First-principles data

amorphous SiO2 with 4.1 Si-CH3 per nm², etch step (*O)2Si(CH3)2 + HF(g) + NH3(g) → (*O)SiF(CH3)2 + *OH + NH3(g) (HF breaking the Si-O back bond, with NH3 as the proton's relay), at the Si that starts bonded to O at 1.64, O at 1.65, C at 1.84 and C at 1.85 Å, whose 1.64 Å bond breaks, 1.45 nm² cell | HSE06-D3(BJ)//r2SCAN+rVV10 (remark: not checked against measurements; one patch of a glass that a learned potential made; one site of one small amorphous model) | co-adsorption energy of the two reactant molecules (negative if bound) -1.21 eV | reaction energy ΔE at the most favourable site found (isolated reactants to isolated products) -1.21 eV